* first-order saddle point on the gas-phase ligand-exchange pathway from BBr(CH2CH3)2 + Zn(C2H5)2 to B(CH2CH3)3 + Zn(C2H5)Br, via the spin-singlet route: ωB97X-D3(BJ) absolute value of the imaginary frequency 198 cm^-1, q_Hirshfeld (first reactant fragment) -0.03 e
* activated complex through which H2O oxidatively adds to CuI in the gas phase to yield CuH(OH)I, S = 1 pathway: ωB97X-D3(BJ) absolute value of the imaginary frequency 1191 cm^-1, q_Hirshfeld (first reactant fragment) 0.19 e, sum of atomic spin populations over the first reactant 1.21
* the transition state of the gas-phase ligand exchange MoHF5 + SiH4 → MoH2F4 + SiH3F, singlet path: ωB97X-D3(BJ) absolute value of the imaginary frequency 259 cm^-1, molybdenum–silicon interatomic distance for the additional bond joining the reactants 3.00 Å, Mayer bond order (MBO) of the additional Mo–Si bond linking the reactants 0.23, q_Hirshfeld (first reactant fragment) -0.05 e
* first-order saddle point on the gas-phase ligand-exchange pathway from SiCl2(CH3)2 + Al(CH3)3 to SiCl(CH3)3 + Al(CH3)2Cl, via the spin-singlet route: ωB97X-D3(BJ) absolute value of the imaginary frequency 146 cm^-1, q_Hirshfeld (first reactant fragment) -0.05 e
* transition state of the gas-phase protolysis Si(CH3)4 + CH3C(O)OH → Si(CH3)3(OC(CH3)(O)) + CH4, via the spin-singlet route: ωB97X-D3(BJ) absolute value of the imaginary frequency 1148 cm^-1, q_Hirshfeld (first reactant fragment) 0.10 e
* first-order saddle point on the gas-phase ligand-exchange pathway from WH(O)F3 + SiH4 to WH2(O)F2 + SiH3F, via the spin-singlet route: ωB97X-V absolute value of the imaginary frequency 189 cm^-1, tungsten–silicon interatomic distance for the additional bond joining the reactants 3.00 Å, Mayer bond order (MBO) of the additional W–Si bond linking the reactants 0.22, q_Hirshfeld (first reactant fragment) -0.07 e
* transition state of the gas-phase reaction CoCp2 + SiCl(OSiH3)3 → CoCpCl + Si(OSiH3)3(cyclo[CHCHCHCHCH]), doublet path; second reactant: a molecular model of a chloride; surface modeled: silica: ωB97X-D3(BJ) absolute value of the imaginary frequency 73 cm^-1, q_Hirshfeld (first reactant fragment) 0.52 e, sum of atomic spin populations over the first reactant 0.96
* activated complex through which HF oxidatively adds to RhCl3 in the gas phase to yield RhHCl3F, S = 1 pathway: ωB97X-D3(BJ) absolute value of the imaginary frequency 867 cm^-1, q_Hirshfeld (first reactant fragment) 0.12 e, sum of atomic spin populations over the first reactant 1.89
* the transition state of the gas-phase reaction Ru(cyclo[CHCHCHCHN])(EtCp) + Si(OH)3(Si(OH)3) → Ru(Si(OH)3)(EtCp) + Si(OH)3(cyclo[NCHCHCHCH]), singlet path; second reactant: a molecular model of an oxygen vacancy, which is an Si-Si bond; surface modeled: silica: ωB97X-D3(BJ) (remark: another of the model's groups binds in the highest saddle, which may lie too low) absolute value of the imaginary frequency 132 cm^-1, ruthenium–oxygen interatomic distance for the additional bond joining the reactants 2.24 Å, Mayer bond order (MBO) of the additional Ru–O bond linking the reactants 0.44, ruthenium–silicon interatomic distance for the additional bond joining the reactants 2.32 Å, Mayer bond order (MBO) of the additional Ru–Si bond linking the reactants 0.78, q_Hirshfeld (first reactant fragment) 0.17 e
* transition state of the gas-phase reaction Mo(cyclo[CH2CHCHCHCHCHCH])(CO)2 + Si(OH)3(Si(OH)3) → Mo(cyclo[CH2CHCHCHCHCHCH])(Si(OH)3)2(CO)2, singlet path; second reactant: a molecular model of an oxygen vacancy, which is an Si-Si bond; surface modeled: silica: ωB97X-D3(BJ) (remark: another of the model's groups binds in the highest saddle, which may lie too low) absolute value of the imaginary frequency 158 cm^-1, molybdenum–oxygen interatomic distance for the additional bond joining the reactants 2.57 Å, Mayer bond order (MBO) of the additional Mo–O bond linking the reactants 0.20, q_Hirshfeld (first reactant fragment) 0.06 e
* transition state of the gas-phase ligand exchange Rh(acac)(cod) + SiCl4 → Rh(cod)Cl + SiCl3OC(CH3)(CHC(CH3)(O)), singlet path, step 2 of 2; acac: acetylacetonate, cod: 1,5-cyclooctadiene: ωB97X-D3(BJ) absolute value of the imaginary frequency 75 cm^-1, q_Hirshfeld (first reactant fragment) 0.27 e
* transition state of the gas-phase abstraction Ru(cymene)(tmm) + CH3 → Ru(cyclo[C(CH(CH2)(CH3))CHCHC(CH3)CHCH])(tmm) + CH4, doublet path; cymene: p-cymene, tmm: trimethylenemethane: ωB97X-D3(BJ) absolute value of the imaginary frequency 1797 cm^-1, q_Hirshfeld (first reactant fragment) 0.02 e, sum of atomic spin populations over the first reactant 0.51
* the transition state of the gas-phase ligand exchange MoO2Br2 + TiCl4 → MoO2BrCl + TiBrCl3, singlet path, step 1 of 2: ωB97X-D3(BJ) absolute value of the imaginary frequency 63 cm^-1, q_Hirshfeld (first reactant fragment) 0.03 e
* the transition state in the aqueous cleavage of the Hf-O bond of Hf(OH)3-OZr(OH)3 (a cluster model of doped or mixed HfO2) by water, 3 further explicit waters, in pure water, hydrolysis; at this point: Hf-O breaks: B3LYP-D4/C-PCM absolute value of the imaginary frequency 74 cm^-1
* the transition state of the gas-phase protolysis Ta(N(CH3)2)5 + H2O2 → Ta(N(CH3)2)4(OOH) + HN(CH3)2, singlet path: ωB97X-D3(BJ) absolute value of the imaginary frequency 809 cm^-1, q_Hirshfeld (first reactant fragment) 0.08 e
* the transition state of the gas-phase ligand exchange Ir(acac)(cod) + AlI3 → Ir(cod)I + Al(acac)I2, singlet path, step 1 of 2; acac: acetylacetonate, cod: 1,5-cyclooctadiene: ωB97X-D3(BJ) absolute value of the imaginary frequency 56 cm^-1, iridium–aluminum interatomic distance for the additional bond joining the reactants 2.48 Å, Mayer bond order (MBO) of the additional Ir–Al bond linking the reactants 0.50, q_Hirshfeld (first reactant fragment) 0.20 e
* the transition state of the gas-phase protolysis MnCp2 + HCl → MnCpCl + CpH, sextet path: ωB97X-D3(BJ) absolute value of the imaginary frequency 55 cm^-1, q_Hirshfeld (first reactant fragment) -0.07 e, sum of atomic spin populations over the first reactant 4.94
* transition state of the gas-phase silylation MoHCp(CO)3 + Si2H6 → Mo(SiH3)Cp(CO)3 + SiH4, via the spin-singlet route: ωB97X-D3(BJ) absolute value of the imaginary frequency 368 cm^-1, molybdenum–silicon interatomic distance for the additional bond joining the reactants 2.77 Å, Mayer bond order (MBO) of the additional Mo–Si bond linking the reactants 0.45, q_Hirshfeld (first reactant fragment) 0.36 e
* transition state of the gas-phase abstraction Al(CH3CH(CH3)O)(CH3)2 + NH2 → Al(CH3CH(CH2)O)(CH3)2 + NH3, along the doublet reaction coordinate: ωB97X-D3(BJ) absolute value of the imaginary frequency 1122 cm^-1, aluminum–nitrogen interatomic distance for the additional bond joining the reactants 2.04 Å, Mayer bond order (MBO) of the additional Al–N bond linking the reactants 0.50, q_Hirshfeld (first reactant fragment) -0.15 e, sum of atomic spin populations over the first reactant 0.48
* first-order saddle point on the gas-phase ligand-exchange pathway from ScBr3 + SiH2I2 to ScBr2I + SiH2BrI, via the spin-singlet route: ωB97X-D3(BJ) absolute value of the imaginary frequency 126 cm^-1, q_Hirshfeld (first reactant fragment) -0.10 e
* second transition state of Ga-O bond breaking during aqueous etching of Ga2O3 with HCl (modeled by the Ga(OH)F(H2O)-OGa(OH)2(H2O) cluster), 3 further explicit waters, etchant at 1 mol/L, its parts already together, a path on which the metal first binds the new group; at this point: Ga-O breaks: B3LYP-D4/C-PCM absolute value of the imaginary frequency 104 cm^-1
* first-order saddle point on the gas-phase protolysis pathway from Ta(CH3)Cl2F2 + HF to TaCl2F3 + CH4, via the spin-singlet route: ωB97X-D3(BJ) absolute value of the imaginary frequency 623 cm^-1, q_Hirshfeld (first reactant fragment) 0.01 e
* the transition state of the gas-phase protolysis Al(CH3)2Cl + CH3CH(CH3)OH → Al(CH3CH(CH3)O)(CH3)Cl + CH4, singlet path: ωB97X-D3(BJ) absolute value of the imaginary frequency 1364 cm^-1, aluminum–hydrogen interatomic distance for the additional bond joining the reactants 1.79 Å, Mayer bond order (MBO) of the additional Al–H bond linking the reactants 0.15, q_Hirshfeld (first reactant fragment) -0.05 e